Computed values

gas-phase ligand exchange InCp + AlCl3 → InCl + AlCpCl2 by collision-limit rate theory on CCSD(T)//ωB97X-D3(BJ) (remark: not checked against measurements; no saddle was found, and the real rate may be far lower; one step's saddle wasn't found in DFT) → log10 of an upper limit on the rate constant (cm³ molecule⁻¹ s⁻¹) at 100 °C in the high-pressure limit -15.5, log10 of an upper limit on the rate constant (cm³ molecule⁻¹ s⁻¹) at 200 °C in the high-pressure limit -14.1, log10 of an upper limit on the rate constant (cm³ molecule⁻¹ s⁻¹) at 300 °C in the high-pressure limit -13.1, log10 of an upper limit on the rate constant (cm³ molecule⁻¹ s⁻¹) at 400 °C in the high-pressure limit -12.5
bare monoclinic HfO2(-111), reaction Hf* + 2 Ga(CH3)3(g) → [2 Ga in Hf's place, with 2 CH3 adsorbed]* + Hf(CH3)4(g) at a top Hf atom (originally bonded to 6 O), 1.31 nm² cell by r2SCAN+rVV10 (remark: not checked against measurements) → ΔE_conv 3.03 eV
Al on Nb's site in amorphous NbN, mean over sites by DFT (r2SCAN) (remark: a learned potential made the glass) → QTAIM charge of Al 2.27 e, Al Bader volume 4.9 Å3, local moment on the Al atom 0.0 μ_B, d_min(Al–X), X = any neighbouring atom 1.97 angstrom
Y3Rh3Ga8 (space group Immm), r2SCAN structure, axes a < b < c by r2SCAN+SOC → ρλ along the a axis at constant λ 19.3 ×10⁻¹⁶ Ω m², resistivity–mean free path product for transport along b, constant-λ approximation 17.1 ×10⁻¹⁶ Ω m², product of bulk resistivity and electron mean free path for current along c, with constant mean free path 31.9 ×10⁻¹⁶ Ω m², product of bulk resistivity and electron mean free path ρ0λ (constant λ, conductivity averaged over directions) 21.1 ×10⁻¹⁶ Ω m²
gas-phase dissociation AsHPh → AsH + Ph by r2SCAN-D4//ωB97X-D3(BJ) (remark: not checked against measurements) → BDE at 0 K 2.97 eV
a-InGaZnO4 obtained at a quenching rate of 270 K ps⁻¹, O atom (neighbours Ga at 1.83 Å (which has 4 O), In at 2.10 Å (5 O), In at 2.30 Å (5 O)), non-defective cell, melt-quench realization 3, spectrum broadened by 1 eV, photon energies calibrated using the experimental ZnO peak by r2SCAN with a full core hole (remark: such values missed their lab check; a learned potential made the glass) → O K-edge onset energy (σ = 0.25 Mb) 531.44 eV, O K-edge XAS centroid (528–548 eV) 538.25 eV, position of the 1st of 3 absorption peaks at the O K edge 533.1 eV, absorption peak position E_peak at the O K edge (peak 2 of 3) 535.8 eV, O K-edge photoabsorption peak location (no. 3 of 3) 539.0 eV
insertion Nb(CH3)3Cl2(g) + SiH2(g) → Nb(SiH2Cl)(CH3)3Cl(g) by ωB97X-D3(BJ) → length of the reacting Nb–Cl bond in the first reactant 2.32 angstrom, Mayer bond order of the first reactant's reacting niobium–chlorine bond 1.15, Hirshfeld partial charge on the Nb atom of the first reactant 0.79 e
hydroxylated (001) surface of anatase TiO2, bearing 4.7 terminal OH groups per square nanometre, reaction O-H* + (O)2Ti(OiPr)2* → (O)3Ti(OiPr)* + iPrOH (later ligand exchange; following O-H* + Ti(OiPr)4 → O-Ti(OiPr)3* + iPrOH and then O-H* + O-Ti(OiPr)3* → (O)2Ti(OiPr)2* + iPrOH; the grafted Ti is bonded to two O of the surface), 1.28 nm² slab cell by HSE06-D3(BJ)//r2SCAN+rVV10 (remark: not checked against measurements; may be largely strain) → reaction energy with products at infinite separation 1.17 eV, E_rxn, adsorbed final state, no desorption 0.42 eV, desorption energy of the gas-phase product 0.75 eV